Computed values

Formula; Symmetry; Case; Theory; Result; measured
rhombohedral La6RhIr2Pd; R3; -; DFT (r2SCAN); "permittivity at 633 nm (ε1) 2.4; permittivity at 633 nm (ε2) 13"; -
tetragonal CaCoGa3; I4mm; -; DFT (r2SCAN); "nearest neighbours (Co–Ga) 2.32 Å; nearest neighbours (Ca–Ga) 3.12 Å"; -
Tl3CrSe3; P21/m; -; r2SCAN+rVV10; band centre from the valence band top (filled shells, Se 4p) -2.85 eV; -
monoclinic CaAgPdF6; C2/c; -; DFT (r2SCAN); "shear modulus 13.2 GPa; Young's modulus 35.8 GPa; Poisson ratio 0.36; density 4.51 g/cm³; hydrostatic bulk modulus 33.1 GPa; universal anisotropy index 1.6"; -
trigonal ThSnCl6; P-31c; tin-119 Mössbauer spectra; r2SCAN+rVV10; "isomer shift against CaSnO3 or SnO2 (Sn) 4.36 mm/s; quadrupole splitting (Sn) 0.03 mm/s; field gradient Vzz (Sn) -0.39 ×10²¹ V/m²; field gradient's asymmetry (Sn) 0.00"; -
hexagonal Ca3Au2Pb3; P-62m; -; DFT (r2SCAN); "states at the Fermi level per eV per atom of its element (Ca 3d) 0.38; states at the Fermi level per eV per atom of its element (Au 5d) 0.035; states at the Fermi level per eV per atom of its element (Pb 6s) 0.044; states at the Fermi level per eV per atom of its element (Pb 6p) 0.47"; -
monoclinic RbBe2F5; C2; -; r2SCAN shifted to the HSE06 gap; "refractive index at long wavelengths 1.35; electronic permittivity 1.83; refractive index at 589 nm 1.36; birefringence at long wavelengths 0.002; birefringence at 589 nm 0.002; Abbe number 130"; RbBe2F5 (phase not stated): refractive index 1.332 (mean index)
CrAlB; Cmcm; -; DFT (r2SCAN); "elastic constant (C44) 212 GPa; elastic constant (C55) 179 GPa; elastic constant (C66) 190 GPa"; -
monoclinic Co2NbS3; P21/m; -; r2SCAN+rVV10; net moment 0.0 μB/atom; -
trigonal KAgMoCl6; P-31c; -; r2SCAN+U+rVV10 shifted to the HSE06 gap; "theoretical onset above band gap 0.20 eV; onset of direct absorption at 10 per μm 1.47 eV; direct absorption at 589 nm 1.3 per μm; efficiency of an ideal solar cell 0.5 μm thick by direct absorption 22.8 %"; -
hexagonal Ba2PtAuAs2; P-6m2; -; r2SCAN+rVV10; "interband ε2 (3 eV) 5.9; interband ε2 (5 eV) 7.2"; -
Ba2AuZn2; C2/m; -; DFT (r2SCAN); "nearest neighbours (Zn–Zn) 2.63 Å; nearest neighbours (Au–Zn) 2.69 Å; nearest neighbours (Ba–Zn) 3.34 Å; nearest neighbours (Ba–Au) 3.39 Å"; -
orthorhombic Mg2AgAl; Pmmm; -; DFT (r2SCAN); "interband ε2 (0.5 eV) 80; interband ε2 (0.75 eV) 64; interband ε2 (1 eV) 58; interband ε2 (1.25 eV) 39; interband ε2 (1.5 eV) 32; interband ε2 (2 eV) 19"; -
La2Pt2Cu; C2/m; -; DFT (r2SCAN); energy of formation -1.0 eV/atom; -
tetragonal MgZrIrPt; I-4m2; -; DFT (r2SCAN); "elastic constant (C11) 248 GPa; elastic constant (C12) 130 GPa; elastic constant (C13) 151 GPa; elastic constant (C33) 265 GPa; elastic constant (C44) 94.7 GPa; elastic constant (C66) 102 GPa"; -
trigonal Ra3As2S8; P-3m1; -; r2SCAN+rVV10; distance to the next valence band 0.14 eV; -